Computed values

Sn2Pd4La (space group #136) was studied in WC (remark: doubtful: it includes the strain energy of another functional's geometry), where its E_form equals -0.6 eV per atom.

Within HSEsol, Cd_Pd (15-fold site) in Pd12Ca (space group #191) (Cd doping level: 2.78%) is found to have a N(E) within ~0.4 eV of EF of 0.794 states/eV per atom.

Within HISS, N_i× in In2Ag (space group #225) (cell size N_atoms = 24) is found to have a N(E) within ~0.4 eV of EF of 0.316 states/eV per atom.

Within TM, a neutral Al-on-In antisite in In4GaAl3Sb8 (space group Fmm2) (32-atom cell, from the pure elements) (remark: doubtful: it includes the strain energy of another functional's geometry) is found to have an energy of formation of 0.0 eV.

The (100) surface plane of Ga2In3Mg4 (space group #12) (t_film = 9.2 Å) was studied in r²SCAN (remark: doubtful), where its N(E) within ~0.2 eV of EF equals 0.463 states/eV per atom.

The (100) surface plane of matlockite-type BaFI (t_film = 4.6 Å) was studied in HSE, where its calculated minimum direct energy gap equals 5.104 eV.

Within GGA-PBEsol, the (001) surface plane of Sn6Rh4La (space group #121) (t_film = 14.4 Å) is found to have an E_vac − EF of 4.7 eV.

Ga_Zn (next to 3 S and 1 Te) in Zn2Cd2S3Te (space group #6) (1 out of 8) was studied in HSE, where its calculated widest band gap in the vicinity of the Fermi level equals 1.145 eV and its calculated energy separation between the highest filled and lowest empty states equals 0.000 eV.

Within GGA-PBEsol, Gd2SCl4 (space group #15) is found to have a largest atomic spin magnetic moment of 6.929 μ_B.

The (010) surface of Mg3PdAu (space group Cmcm) (7.9 Å film) was studied in TM, where its calculated band-gap energy equals 0.0 eV.

Within r²SCAN, Nb_Zr in Rh2ZrSc (space group #225) (1 out of 8) is found to have a N(E) within ~0.4 eV of EF of 0.771 states/eV per atom.

V_Se× (next to 2 Cu and 2 Ge) in Cu2GeSe3 (space group #157) (cell size N_atoms = 36) was studied in r²SCAN, where its N(E) within ~0.4 eV of EF equals 0.334 states/eV per atom.

Within HSE03, the (100) surface plane of FeLa3C3 (space group #63) (t_film = 8.6 Å) (remark: doubtful) is found to have an E_vac − EF of 2.5 eV.

VMo3Se3Te5 (space group #156) was studied in rVV10, where its N(E) within ~0.4 eV of EF equals 0.193 states/eV per atom, its spin polarisation of the electronic states near the Fermi level equals -19.88 % and its largest atomic spin magnetic moment equals 0.882 μ_B.

Within r²SCAN, Ni_Pt in CuPtBa (space group #187) (1 out of 8) is found to have a N(E) within ~0.4 eV of EF of 0.433 states/eV per atom.

Within PET-OMat-S (machine-learned potential), NiGe (space group #129) is found to have an E_form of -0.2 eV per atom.

Within PET-OMAD-S (machine-learned potential), Cu2Pt3W (space group #123) (remark: without LO-TO splitting) is found to have a maximum zone-center phonon frequency (no LO-TO splitting) of 223 cm⁻¹.

Within SOGGA, a film, in (0001) orientation, of Sn3Ni2 (with a thickness of about 11 Å) is found to have an E_vac − EF of 4.0 eV.

Within r²SCAN, the (10-10) surface plane of AlCu3La2 (space group #194) (t_film = 4.8 Å) is found to have a calculated band-gap energy of 0.0 eV.

Al2InAs2Sb (space group #6) was studied in LDA, where its calculated energy separation between the highest filled and lowest empty states equals 0.055 eV.

Within r²SCAN, the (11-20) surface plane of CdS (space group #160) (t_film = 10.3 Å) is found to have a surface energy γ of 0.5 J/m^2.

LaScNi4 (space group P6/mmm) was studied in PET-OMat-S (machine-learned potential), where its volume per atom equals 17 Å3/atom.

Within vdW-DF-cx, O_N in Ti6N (space group #162) (1 out of 4) is found to have a N(E) within ~0.4 eV of EF of 0.974 states/eV per atom.

A neutral As interstitial in Y2ScAs2 (space group P4/mbm) (30-atom cell) was studied in r²SCAN, where its N(E) within ~0.4 eV of EF equals 0.567 states/eV per atom.